Relaxed structures from a DFT study of NH3 adsorbed on Ir(211) precovered with 1.6 (EtCp) per nm²

They can include metastable forms and reference structures, such as a clean host or a free molecule. Learned potentials proposed many of the starting structures, and made any amorphous part.

A slab (C21H30Ir120N), relaxed in rev-vdW-DF2 with the first 60 atoms held:
172
Lattice="13.643 0 0 -2.7286 13.3674 0 0 0 25" pbc="T T F"
Ir 6.822 0 6
Ir -0.273 1.337 6
Ir 6.276 2.674 6
Ir -0.819 4.01 6
Ir 5.73 5.347 6
Ir -1.364 6.684 6
Ir 5.184 8.02 6
Ir -1.91 9.357 6
Ir 4.639 10.694 6
Ir -2.456 12.031 6
Ir 2.183 0.446 6.788
Ir 8.732 1.782 6.788
Ir 1.637 3.119 6.788
Ir 8.186 4.456 6.788
Ir 1.091 5.792 6.788
Ir 7.64 7.129 6.788
Ir 0.546 8.466 6.788
Ir 7.094 9.803 6.788
Ir 0 11.139 6.788
Ir 6.549 12.476 6.788
Ir 11.187 0.891 7.575
Ir 4.093 2.228 7.575
Ir 10.642 3.565 7.575
Ir 3.547 4.901 7.575
Ir 10.096 6.238 7.575
Ir 3.002 7.575 7.575
Ir 9.55 8.912 7.575
Ir 2.456 10.248 7.575
Ir 9.004 11.585 7.575
Ir 1.91 12.922 7.575
Ir 0 0 8.363
Ir 6.549 1.337 8.363
Ir -0.546 2.674 8.363
Ir 6.003 4.01 8.363
Ir -1.091 5.347 8.363
Ir 5.457 6.684 8.363
Ir -1.637 8.02 8.363
Ir 4.912 9.357 8.363
Ir -2.183 10.694 8.363
Ir 4.366 12.031 8.363
Ir 9.004 0.446 9.151
Ir 1.91 1.782 9.151
Ir 8.459 3.119 9.151
Ir 1.364 4.456 9.151
Ir 7.913 5.792 9.151
Ir 0.819 7.129 9.151
Ir 7.367 8.466 9.151
Ir 0.273 9.803 9.151
Ir 6.822 11.139 9.151
Ir -0.273 12.476 9.151
Ir 4.366 0.891 9.938
Ir 10.914 2.228 9.938
Ir 3.82 3.565 9.938
Ir 10.369 4.901 9.938
Ir 3.274 6.238 9.938
Ir 9.823 7.575 9.938
Ir 2.729 8.912 9.938
Ir 9.277 10.248 9.938
Ir 2.183 11.585 9.938
Ir 8.732 12.922 9.938
Ir 13.349 1.328 10.723
Ir 6.25 2.669 10.723
Ir 12.799 3.998 10.726
Ir 5.704 5.341 10.719
Ir 12.249 6.688 10.712
Ir 5.156 8.018 10.722
Ir 11.708 9.351 10.718
Ir 4.617 10.691 10.721
Ir 11.161 12.032 10.731
Ir 4.073 13.357 10.723
Ir 8.167 4.447 11.446
Ir 2.159 0.453 11.477
Ir 8.717 1.77 11.452
Ir 1.611 3.101 11.483
Ir 1.059 5.777 11.46
Ir 7.608 7.128 11.452
Ir 0.514 8.461 11.453
Ir 7.065 9.81 11.48
Ir -0.027 11.141 11.451
Ir 6.529 12.465 11.479
Ir 11.196 0.892 12.329
Ir 4.093 2.225 12.281
Ir 10.65 3.563 12.298
Ir 3.557 4.882 12.278
Ir 10.098 6.219 12.277
Ir 3.002 7.58 12.276
Ir 9.554 8.929 12.275
Ir 2.461 10.242 12.278
Ir 9.007 11.592 12.288
Ir 1.918 12.936 12.276
Ir 0.007 0.001 13.138
Ir 6.548 1.34 13.128
Ir 13.097 2.663 13.107
Ir 6.005 4.01 13.132
Ir 12.544 5.364 13.095
Ir 5.447 6.672 13.142
Ir 4.908 9.357 13.126
Ir -2.18 10.69 13.126
Ir 4.363 12.035 13.146
Ir 11.998 8.023 13.152
Ir 8.402 3.116 13.747
Ir 8.968 0.465 13.763
Ir 1.323 4.478 13.778
Ir 7.88 5.789 13.768
Ir 0.789 7.13 13.776
Ir 7.334 8.424 13.756
Ir 0.242 9.79 13.778
Ir -0.296 12.435 13.758
Ir 1.862 1.783 13.918
Ir 6.764 11.122 13.899
Ir 3.171 6.233 14.49
Ir 9.717 7.549 14.488
Ir 2.666 8.898 14.544
Ir 2.085 11.545 14.492
Ir 4.292 0.824 14.555
Ir 10.848 2.246 14.591
Ir 3.752 3.59 14.561
Ir 10.273 4.929 14.601
Ir 9.194 10.183 14.557
Ir 8.646 12.91 14.568
H 0.224 4.367 15.825
C 2.082 1.84 16.099
C 6.945 11.138 16.075
H 7.19 0.949 16.213
H -1.561 10.573 16.212
C 3.126 0.801 16.369
C 2.787 3.135 16.405
C 8.03 10.143 16.367
C 7.585 12.461 16.378
H 1.077 1.679 16.512
C 10.067 2.721 16.547
C 9.634 4.149 16.543
H -0.472 6.664 16.507
H 5.941 10.947 16.476
C 11.515 2.724 16.623
C 4.184 2.877 16.637
C 4.401 1.413 16.666
C 11.959 4.103 16.693
C 10.814 4.965 16.716
N 2.699 8.901 16.699
H 7.8 9.13 16.706
C 9.271 10.815 16.679
C 8.986 12.269 16.655
H 0.13 13.162 16.698
H 6.995 13.299 16.748
H 2.27 4 16.816
C -0.279 4.523 16.829
H 8.63 4.458 16.832
H 9.428 1.941 16.956
H 12.133 1.904 16.991
H 3.396 8.235 17.044
H 2.919 9.84 17.045
H 4.866 3.574 17.128
H 10.835 5.993 17.076
H 1.777 8.629 17.053
C 6.887 1.235 17.234
C -1.879 10.803 17.24
H 9.617 12.98 17.194
H 6.974 2.331 17.308
C -0.057 5.969 17.257
H 1.024 6.172 17.331
H 10.386 9.135 17.373
H -1.867 11.899 17.353
H 2.665 13.043 17.391
C 5.462 0.77 17.52
H 0.235 3.815 17.504
C 10.376 10.229 17.52
H -1.137 10.385 17.938
H 7.589 0.789 17.956
H -0.519 6.181 18.234
H 5.212 0.984 18.579
H 10.113 10.405 18.583

A slab (C21H30Ir120N), relaxed in rev-vdW-DF2 with the first 60 atoms held:
172
Lattice="13.643 0 0 -2.7286 13.3674 0 0 0 25" pbc="T T F"
Ir 6.822 0 6
Ir -0.273 1.337 6
Ir 6.276 2.674 6
Ir -0.819 4.01 6
Ir 5.73 5.347 6
Ir -1.364 6.684 6
Ir 5.184 8.02 6
Ir -1.91 9.357 6
Ir 4.639 10.694 6
Ir -2.456 12.031 6
Ir 2.183 0.446 6.788
Ir 8.732 1.782 6.788
Ir 1.637 3.119 6.788
Ir 8.186 4.456 6.788
Ir 1.091 5.792 6.788
Ir 7.64 7.129 6.788
Ir 0.546 8.466 6.788
Ir 7.094 9.803 6.788
Ir 0 11.139 6.788
Ir 6.549 12.476 6.788
Ir 11.187 0.891 7.575
Ir 4.093 2.228 7.575
Ir 10.642 3.565 7.575
Ir 3.547 4.901 7.575
Ir 10.096 6.238 7.575
Ir 3.002 7.575 7.575
Ir 9.55 8.912 7.575
Ir 2.456 10.248 7.575
Ir 9.004 11.585 7.575
Ir 1.91 12.922 7.575
Ir 0 0 8.363
Ir 6.549 1.337 8.363
Ir -0.546 2.674 8.363
Ir 6.003 4.01 8.363
Ir -1.091 5.347 8.363
Ir 5.457 6.684 8.363
Ir -1.637 8.02 8.363
Ir 4.912 9.357 8.363
Ir -2.183 10.694 8.363
Ir 4.366 12.031 8.363
Ir 9.004 0.446 9.151
Ir 1.91 1.782 9.151
Ir 8.459 3.119 9.151
Ir 1.364 4.456 9.151
Ir 7.913 5.792 9.151
Ir 0.819 7.129 9.151
Ir 7.367 8.466 9.151
Ir 0.273 9.803 9.151
Ir 6.822 11.139 9.151
Ir -0.273 12.476 9.151
Ir 4.366 0.891 9.938
Ir 10.914 2.228 9.938
Ir 3.82 3.565 9.938
Ir 10.369 4.901 9.938
Ir 3.274 6.238 9.938
Ir 9.823 7.575 9.938
Ir 2.729 8.912 9.938
Ir 9.277 10.248 9.938
Ir 2.183 11.585 9.938
Ir 8.732 12.922 9.938
Ir 13.343 1.333 10.724
Ir 6.251 2.666 10.724
Ir 12.796 4 10.72
Ir 5.705 5.344 10.717
Ir 12.249 6.681 10.724
Ir 5.16 8.013 10.718
Ir 11.711 9.359 10.719
Ir 4.612 10.694 10.728
Ir 11.165 12.023 10.724
Ir 4.072 13.36 10.725
Ir 1.61 3.11 11.447
Ir 7.614 7.124 11.449
Ir 7.07 9.805 11.448
Ir 2.16 0.432 11.455
Ir 8.705 1.767 11.481
Ir 8.165 4.44 11.454
Ir 1.055 5.793 11.456
Ir 0.516 8.474 11.481
Ir -0.026 11.126 11.481
Ir 6.526 12.482 11.473
Ir 3.547 4.903 12.248
Ir 11.183 0.9 12.285
Ir 4.102 2.207 12.276
Ir 10.646 3.564 12.326
Ir 10.097 6.234 12.284
Ir 3.004 7.602 12.275
Ir 9.555 8.898 12.282
Ir 2.454 10.254 12.284
Ir 9.011 11.602 12.278
Ir 1.922 12.918 12.319
Ir -0.003 0.01 13.128
Ir 6.55 1.329 13.123
Ir -0.54 2.669 13.143
Ir 5.994 4.009 13.147
Ir 12.548 5.336 13.116
Ir 5.448 6.689 13.149
Ir -1.638 8.024 13.103
Ir 4.908 9.354 13.12
Ir -2.186 10.702 13.148
Ir 4.37 12.024 13.133
Ir 1.881 1.793 13.777
Ir 8.415 3.144 13.766
Ir 1.33 4.446 13.777
Ir 7.848 5.788 13.751
Ir 0.798 7.084 13.758
Ir 7.334 8.458 13.773
Ir 6.796 11.095 13.754
Ir -0.316 12.503 13.764
Ir 8.948 0.408 13.896
Ir 0.216 9.787 13.903
Ir 4.294 0.925 14.55
Ir 3.71 3.579 14.485
Ir 3.185 6.176 14.491
Ir 9.178 10.223 14.492
Ir 10.812 2.207 14.567
Ir 10.309 4.924 14.58
Ir 9.778 7.596 14.563
Ir 2.647 8.846 14.561
Ir 2.1 11.582 14.56
Ir 8.66 12.856 14.559
C 9.126 0.377 16.066
C 0.405 9.823 16.078
H 5.544 9.26 16.201
H -2.097 13.273 16.182
C 10.973 7.239 16.336
C 9.709 1.723 16.356
C 11.232 5.774 16.351
C 1.49 8.829 16.375
C 1.044 11.15 16.369
C 7.518 12.795 16.376
H 8.128 0.144 16.464
H 7.226 3.969 16.5
H 12.228 5.36 16.51
H 11.768 7.973 16.453
H -0.595 9.649 16.497
H 6.938 6.464 16.56
C 2.45 10.959 16.645
C 11.457 0.156 16.684
N 4.449 1.097 16.694
C 11.115 1.599 16.655
H 9.066 2.537 16.685
H 1.261 7.822 16.73
C 2.733 9.503 16.676
H 7.328 11.781 16.732
H 0.437 11.983 16.732
C 9.996 5.135 16.765
C 9.598 7.436 16.756
H 5.12 1.841 16.91
C 8.993 6.148 16.95
H 4.762 0.228 17.138
H 3.542 1.365 17.088
H 9.173 8.36 17.145
C 0.321 0.199 17.196
H 0.317 1.301 17.229
H 11.707 2.34 17.198
H 9.925 4.148 17.216
C 5.229 9.498 17.229
H 3.095 11.66 17.183
C 7.56 5.951 17.321
H 5.241 10.596 17.332
H 3.853 7.83 17.38
H 9.883 11.889 17.421
C 7.101 4.501 17.458
C 3.841 8.924 17.517
C 9.858 12.987 17.524
H 6.032 4.47 17.716
H 5.974 9.087 17.928
H -1.658 13.203 17.918
H 7.661 3.968 18.243
H 7.373 6.507 18.26
H 3.582 9.109 18.58
H 9.613 13.203 18.584

A slab (C21H30Ir120N), relaxed in rev-vdW-DF2 with the first 60 atoms held:
172
Lattice="13.643 0 0 -2.7286 13.3674 0 0 0 25" pbc="T T F"
Ir 6.822 0 6
Ir -0.273 1.337 6
Ir 6.276 2.674 6
Ir -0.819 4.01 6
Ir 5.73 5.347 6
Ir -1.364 6.684 6
Ir 5.184 8.02 6
Ir -1.91 9.357 6
Ir 4.639 10.694 6
Ir -2.456 12.031 6
Ir 2.183 0.446 6.788
Ir 8.732 1.782 6.788
Ir 1.637 3.119 6.788
Ir 8.186 4.456 6.788
Ir 1.091 5.792 6.788
Ir 7.64 7.129 6.788
Ir 0.546 8.466 6.788
Ir 7.094 9.803 6.788
Ir 0 11.139 6.788
Ir 6.549 12.476 6.788
Ir 11.187 0.891 7.575
Ir 4.093 2.228 7.575
Ir 10.642 3.565 7.575
Ir 3.547 4.901 7.575
Ir 10.096 6.238 7.575
Ir 3.002 7.575 7.575
Ir 9.55 8.912 7.575
Ir 2.456 10.248 7.575
Ir 9.004 11.585 7.575
Ir 1.91 12.922 7.575
Ir 0 0 8.363
Ir 6.549 1.337 8.363
Ir -0.546 2.674 8.363
Ir 6.003 4.01 8.363
Ir -1.091 5.347 8.363
Ir 5.457 6.684 8.363
Ir -1.637 8.02 8.363
Ir 4.912 9.357 8.363
Ir -2.183 10.694 8.363
Ir 4.366 12.031 8.363
Ir 9.004 0.446 9.151
Ir 1.91 1.782 9.151
Ir 8.459 3.119 9.151
Ir 1.364 4.456 9.151
Ir 7.913 5.792 9.151
Ir 0.819 7.129 9.151
Ir 7.367 8.466 9.151
Ir 0.273 9.803 9.151
Ir 6.822 11.139 9.151
Ir -0.273 12.476 9.151
Ir 4.366 0.891 9.938
Ir 10.914 2.228 9.938
Ir 3.82 3.565 9.938
Ir 10.369 4.901 9.938
Ir 3.274 6.238 9.938
Ir 9.823 7.575 9.938
Ir 2.729 8.912 9.938
Ir 9.277 10.248 9.938
Ir 2.183 11.585 9.938
Ir 8.732 12.922 9.938
Ir 13.34 1.34 10.712
Ir 6.249 2.67 10.719
Ir 12.798 4.004 10.719
Ir 5.708 5.347 10.718
Ir 12.252 6.685 10.731
Ir 5.165 8.012 10.722
Ir 11.712 9.348 10.723
Ir 4.613 10.69 10.724
Ir 11.161 12.018 10.726
Ir 4.067 13.36 10.719
Ir 1.604 3.113 11.447
Ir 6.529 12.468 11.446
Ir 2.15 0.43 11.463
Ir 8.698 1.78 11.454
Ir 8.156 4.464 11.484
Ir 1.063 5.793 11.453
Ir 7.62 7.117 11.482
Ir 0.523 8.473 11.478
Ir 7.08 9.791 11.453
Ir -0.025 11.122 11.484
Ir 11.189 0.872 12.278
Ir 4.098 2.227 12.262
Ir 10.644 3.583 12.275
Ir 3.552 4.9 12.267
Ir 10.097 6.244 12.287
Ir 3.008 7.593 12.277
Ir 9.558 8.913 12.328
Ir 2.458 10.245 12.284
Ir 9.012 11.583 12.298
Ir 1.921 12.898 12.279
Ir 13.635 0.017 13.092
Ir 6.538 1.323 13.148
Ir 5.994 4.01 13.101
Ir -1.089 5.343 13.121
Ir -1.628 8.02 13.138
Ir 4.911 9.361 13.129
Ir -2.182 10.685 13.107
Ir 4.368 12.03 13.133
Ir 13.09 2.676 13.151
Ir 5.453 6.69 13.151
Ir 6.766 11.137 13.748
Ir 8.971 0.444 13.769
Ir 1.888 1.794 13.776
Ir 8.423 3.078 13.761
Ir 1.347 4.434 13.778
Ir 0.796 7.087 13.758
Ir 7.331 8.484 13.765
Ir -0.316 12.499 13.778
Ir 7.855 5.778 13.914
Ir 0.224 9.803 13.917
Ir 4.258 0.886 14.488
Ir 10.809 2.203 14.488
Ir 3.175 6.193 14.492
Ir 3.755 3.55 14.552
Ir 10.289 4.836 14.557
Ir 9.746 7.566 14.564
Ir 2.654 8.844 14.555
Ir 9.212 10.268 14.59
Ir 2.114 11.609 14.561
Ir 8.636 12.95 14.601
H -1.413 12.389 15.82
C 8.064 5.809 16.09
C 0.444 9.86 16.098
H 5.778 3.27 16.219
H -0.446 5.254 16.188
H 5.546 8.931 16.211
N 4.864 3.71 16.383
C 9.148 4.808 16.377
C 8.713 7.13 16.385
C 1.485 8.818 16.369
C 1.15 11.154 16.406
H 0.591 1.326 16.488
H 7.074 5.638 16.533
H -0.562 9.7 16.51
C 8.432 10.743 16.546
C 7.996 12.169 16.544
H 5.002 4.702 16.602
C 10.117 6.931 16.649
C 9.881 10.748 16.618
C 2.546 10.892 16.64
H 8.92 3.798 16.725
C 10.394 5.476 16.675
H 1.217 7.812 16.697
C 2.761 9.428 16.668
C 10.322 12.13 16.686
C 9.175 12.988 16.715
H 8.131 7.969 16.764
H 0.634 12.018 16.819
H 6.991 12.475 16.832
C -1.918 12.556 16.822
H 10.502 9.931 16.989
H 7.795 9.962 16.958
H 11.924 0.648 17.076
H 3.229 11.588 17.13
C 1.026 0.639 17.234
H 4.398 3.245 17.166
C -0.753 5.464 17.224
H 10.758 7.641 17.175
C 5.247 9.23 17.229
H 2.102 0.865 17.286
H 11.516 3.793 17.35
H 5.345 10.326 17.292
H -0.74 6.557 17.361
H 3.737 7.687 17.405
C 11.504 4.885 17.505
C 3.819 8.781 17.523
H -1.403 11.855 17.503
H -0.002 5.029 17.902
H 5.947 8.785 17.955
H 0.576 0.854 18.216
H 11.246 5.053 18.571
H 3.574 9.006 18.581
